Calculated properties

## tetragonal PdNi4Cu4 (space group I4/mmm)
MACE-MPA-0 (machine-learned potential) results
lowest zone-centre optic mode frequency (negative when imaginary): 126.6 cm^-1

## hexagonal Zr4AuGaN2 (space group P-6m2)
PET-OMAD-S (machine-learned potential) results
remark: without LO-TO splitting
highest optical phonon frequency at Γ: 530 cm^-1

## orthorhombic calcium zirconate (space group Pnma), cadmium at the zirconium position, 1/8 substitution
PBEsol results
remark: doubtful
substitution energy E_sub: 10.6 eV

## orthorhombic Cs2IrOCl5(001) surface (space group Cmcm), 4.3 Å thick film
HISS results
E_vac − E_CBM: 4.4 eV

## CeTi2O6 (space group P-31m), (11-20) surface, 5.1 Å film
PBEsol results
surface energy per unit area: 0.8 J/m^2

## tetragonal ordered In0.2Al0.8N(100) surface (space group I-4), 3.5 Å thick film
HSE06 results
mean nearest-neighbour (NN) spacing: 1.809 angstrom
vertical distance between the film's topmost and bottommost nuclei: 2.660 angstrom
shortest interatomic distance d_min: 1.730 angstrom

## rhombohedral Ta5Ni8(10-11) surface (space group R-3m), 4.1 Å thick film
optB88-vdW results
average DOS within approximately ±0.2 eV of the Fermi level: 1.240 states/eV per atom

## cubic V2MoCo (space group Fm-3m), neutral antisite vanadium on the cobalt sublattice, 32-atom simulation cell, with respect to the elemental phases
MACE-MPA-0 (machine-learned potential) results
E_f: -0.1 eV

## tetragonal Ta3W4Mo (space group P4/mmm)
PET-OMAD-S (machine-learned potential) results
volume per atom: 16 Å³/atom

## In2GaAl3As6 (space group P1), Tl substituting for Ga, 1 in 4
PET-MAD-S 1.6 (machine-learned potential) results
substitution energy E_sub: 1.1 eV

## D024 TiPt3, scandium at the platinum position (site 1 of 2), 1/24 substitution
r2SCAN+SOC results
average DOS within approximately ±0.4 eV of the Fermi level: 0.542 states/eV per atom

## Hf2MnCo3 (space group R-3m), Cu substituting for Co, 1 in 12
r2SCAN results
substitution energy E_sub: 0.5 eV

## L12 Pt3Ag (space group Pm-3m), beryllium at the silver position, 1/8 substitution
HSE06 results
remark: doubtful: it includes the strain energy of another functional's geometry
substitution energy E_sub: -1.2 eV

## tetragonal In2GaTe3 (space group I4/mmm)
PBEsol results
compression modulus: 51 GPa

## wolframite-type iron tungstate(001) surface, 4.9 Å thick film
PBEsol+DMFT results
largest local d moment surviving at long times in the paramagnet: 3.821 μ_B
largest instantaneous d-shell moment m_inst: 3.849 μ_B

## Sr3Pt4Al4 (space group I-42m), Ge substituting for Al, 1 in 12
r2SCAN+SOC results
average DOS within approximately ±0.4 eV of the Fermi level: 0.396 states/eV per atom